Formula; Symmetry; System; expt.; Theory; Remark; Result
Mg₃SeTe₂; P3m1; -; -; DFT-LDA; without LO-TO splitting; top optical phonon 313 cm⁻¹
CuAu-ordered Ga2PAs; P-4m2; -; GaP0.5As0.5 (alloy, F-43m): smallest direct gap = 2.04 eV (polycrystal, 1e+17 carriers per cm³, 300 K, electroreflectance); HSE06@PBE; -; calculated smallest direct gap 1.927 eV
LuBiAl₂O₆; R3; (0001)-plane biaxial strain: +2.4%; -; SevenNet-0 (machine-learned potential); -; "energy relative to the unstrained cell 15.06 meV/atom; mean in-plane stress, positive in tension 9.161 GPa"
RbMn₂O₃; R-3m; -; -; PBE+U; -; net moment 1.33 μB per atom
Sc₆InN₇; C2/m; -; -; DFT (PBEsol); doubtful; mean electronic relative permittivity 10.67
EuSe; Fm-3m; on the lattice of EuS; unstrained EuSe (NaCl type, Fm-3m): ordered moment = 6.96 μB (for Eu, extrapolated to 0 K); DFT (PBE); -; "mean Fermi velocity 3.206 10⁵ m/s; largest spin moment on one atom 7.000 μB"
Hf₂PtNiSn₂; R3m; -; -; DFT (PBEsol); -; "lattice constant a 4.368 Å; lattice constant c 21.39 Å; density 11.95 g/cm³; mean distance to the nearest neighbour 2.631 Å; shortest distance from Pt to its first shell of neighbours 2.692 Å; longest distance from Pt to its first shell of neighbours 2.744 Å"
TaNbVN₃; P-6m2; P-6m2 ordered phase, 14% dissimilar pairs; -; r2SCAN meta-GGA; -; volume 10.1 Å³ per atom